HSE06 on r2SCAN geometries predicts that molybdenum interstitial in amorphous GeSe (charge +1, Fermi level at the gap centre, ⟨lowest-energy site⟩ averaged over the simulation cells) (remark: not checked against measurements; a learned potential made the glass; an electronic state is unsure) has a solution energy (against a free Mo atom) of -4.84 eV.

rev-vdW-DF2 on r2SCAN+rVV10 geometries predicts that one Ne atom in amorphous phase of Zr2Al2O7 (most favorable site in one cell, center to nearest glass atom 2.55 Å before insertion, shortest contact after insertion 2.61 Å for Ne–O) (remark: not checked against measurements; a learned potential made the glass) has a solution energy (from the free gas, negative if bound) of 0.42 eV.

HSE06 on r2SCAN geometries predicts that germanium interstitial in amorphous Si4O5N2 (charge +2, Fermi level at the gap centre, ⟨lowest-energy site⟩ averaged over the simulation cells) (remark: not checked against measurements; a learned potential made the glass) has a solution energy (against a free Ge atom) of -1.16 eV.

PBEsol on r2SCAN geometries predicts that a Zr_Al center in Mo3Al in Pm-3n (chemical potentials bounded by the elemental phases or spontaneous vacancy formation, competing compounds not considered) (remark: not checked against measurements) has a solution energy (Mo-rich, Zr from bulk Zr) of 1.01 eV and a solution energy (Al-rich, Zr from bulk Zr) of 1.97 eV.

RPBE on r2SCAN geometries predicts that a Ge_N center in Ta5N6 in P6_3/mcm (remark: not checked against measurements) has a solution energy (against bulk Ge and N2) of 4.57 eV.

r2SCAN+rVV10 on r2SCAN geometries gives an extra Pt atom in amorphous InGaZnO4 (charge +3, Fermi level at mid-gap, mean over cells' lowest sites) (remark: not checked against measurements; a learned potential made the glass) a solution energy (against bulk Pt) of 0.76 eV and a solution energy (against a free Pt atom) of -5.35 eV.

r2SCAN+rVV10 on r2SCAN geometries gives an extra Ru atom in amorphous CaMgSi2O6 (charge +3, Fermi level at mid-gap, mean over cells' lowest sites) (remark: not checked against measurements; a learned potential made the glass) a solution energy (against bulk Ru) of 3.91 eV and a solution energy (against a free Ru atom) of -2.76 eV.

optB86b-vdW on r2SCAN geometries predicts that an Ir_Ti center in Ti5Si3 in P6_3/mcm (most stable of the symmetry-inequivalent sites, chemical-potential limits from the pure elements or the onset of spontaneous vacancies, other compounds neglected) (remark: not checked against measurements) has a solution energy (Ti-rich, Ir from bulk Ir) of 0.05 eV and a solution energy (Si-rich, Ir from bulk Ir) of -1.20 eV.

DFT-r2SCAN predicts that silver interstitial in amorphous Si4O5N2 (charge +1, Fermi level at the gap centre, ⟨lowest-energy site⟩ averaged over the simulation cells) (remark: not checked against measurements; a learned potential made the glass) has a solution energy (against bulk Ag) of 1.78 eV and a solution energy (against a free Ag atom) of -1.09 eV.

optB86b-vdW on r2SCAN geometries predicts that an Ir_Si center in NiSi in Pnma (chemical potentials bounded by the elemental phases or spontaneous vacancy formation, competing compounds not considered) (remark: not checked against measurements) has a solution energy (Ni-rich, Ir from bulk Ir) of 1.10 eV and a solution energy (Si-rich, Ir from bulk Ir) of 2.08 eV.

r2SCAN+rVV10 on rescaled r2SCAN geometries predicts that C trapped at a vacancy of Ti in TiN in Fm-3m (C next to 1 N, host N displaced off the lattice sites, including the vacancy's formation, C taken from diamond, removed Ti referred to the pure element) (remark: not checked against measurements) has a solution energy (without zero-point energy) of 7.67 eV.

PBEsol on r2SCAN geometries predicts that an Os_Al center in AuAl2 in Fm-3m (chemical potentials bounded by the elemental phases or spontaneous vacancy formation, competing compounds not considered) (remark: not checked against measurements) has a solution energy (Au-rich, Os from bulk Os) of 2.40 eV and a solution energy (Al-rich, Os from bulk Os) of 3.08 eV.

r2SCAN+rVV10 on rescaled r2SCAN geometries predicts that I bound to the Ti vacancy in TiC in Fm-3m (I neighboring 6 C, incl. Ti vacancy formation, μ_I from I2(g), μ_Ti from pure Ti) (remark: not checked against measurements) has a solution energy (without zero-point energy) of 10.08 eV and a solution energy (with zero-point energy from r2SCAN) of 10.10 eV.

r2SCAN+rVV10 on r2SCAN geometries predicts that one excess Cr atom in hydrogenated a-SiN at 20 at.% H (charge +3, Fermi level at the gap centre, ⟨lowest-energy site⟩ averaged over the simulation cells) (remark: not checked against measurements; the glass is a bond-switching model; the glass settled further in some cells; the guest binds to a flaw of the glass in some cells) has a solution energy (against bulk Cr) of 4.14 eV and a solution energy (against a free Cr atom) of 0.39 eV.

DFT-r2SCAN predicts that a Li_i center in TaB2 in P6/mmm (remark: not checked against measurements; the ideal crystal is unstable in this method; it pushes an atom of B off its site) has a solution energy (against bulk Li) of 5.88 eV.

DFT-r2SCAN predicts that a Sb_W center in WSi2 in I4/mmm (remark: not checked against measurements; may not be converged with the cell's size) has a solution energy (against bulk Sb and bulk W) of 7.59 eV.